First-principles data

crystal  symmetry  case  method  remark  energy relative to the ferromagnetic start [meV per Ni atom]
gamma-nickel(II) orthosilicate  -  without spin polarization  PBE  doubtful  807.7
NiWO4  P2/c  no spin  vdW-DF  -  671.5
hexagonal close-packed nickel  -  without spin polarization  r2SCAN  doubtful: it includes the strain energy of another functional's geometry  108.7